{"formula": "copper nickel fluoride CuNiF₄", "sg": "P2₁/c, #14", "case": "(100) slab, F termination above Cu, from the bulk band edges", "xc": "HSE06", "IP [eV]": 8.36}
{"formula": "(101̄4) CaGa₂As₂O₇ surface", "sg": "R32, #155", "case": "O termination above Ga, O and O, from the bulk band edges", "xc": "r²SCAN", "IP [eV]": 6.29}
{"formula": "(001) Ca₂LaSbO₆ surface", "sg": "P2₁/c, #14", "case": "O termination above O and LaSb, from the bulk band edges", "xc": "r²SCAN", "IP [eV]": 5.50}
{"formula": "petedunnite (CaZnSi₂O₆)", "case": "(111̄) slab, Si termination above 2 O, from the bulk band edges", "xc": "HSE06", "IP [eV]": 7.86}